{"compound": "SnPb7S6Se2", "space_group": "P-1, no. 2", "system": "substitutional Cu on the Pb site (next to 5 S and 1 Se), site fraction 1/14", "method": "r²SCAN", "remark": "doubtful: a label or description may not fit the structure that was computed", "average bond length at the dopant site (6 nearest neighbors) [Å]": 2.805}
{"compound": "C14 Co2Ta", "space_group": "P6_3/mmc, no. 194", "system": "substitutional Hf on the Co site (site 1 of 2), site fraction 1/24", "method": "r²SCAN", "energy of substitution [eV]": 0.72}
{"compound": "Ti2WHfO8", "space_group": "Cmmm, no. 65", "system": "neutral Ti-site vacancy, 24-atom simulation cell", "method": "r²SCAN", "electronic density of states near the Fermi level (within about 0.4 eV) [states/eV per atom]": 0.000}
{"compound": "ordered In0.5Ga0.5P0.75As0.25", "space_group": "Pm, no. 6", "system": "neutral As on the P site (site 2 of 6), 32-atom simulation cell, with respect to the elemental phases", "method": "GGA-PBEsol", "defect formation energy [eV]": 0.09}